Simulation summary

compound  symmetry  functional  density of states at the Fermi level [per eV per atom]
Y₂AgGa₂  P4/mbm  DFT-r2SCAN  0.66
CaAg₂As₂  I4/mmm  DFT-r2SCAN  0.39
BaPdPt₂In₄  R3̄m  DFT-r2SCAN  0.32
Y₄Zn₂S  C2/m  DFT-r2SCAN  0.49
La₂Ag₄ZnAl₃  P4̄m2  DFT-r2SCAN  0.71
Rh4Sn3Bi  Pm  DFT-r2SCAN  0.43
LaMgIr  P6̄2m  DFT-r2SCAN  0.53
La₂Ru₂Ge₂C  C2/m  DFT-r2SCAN  0.53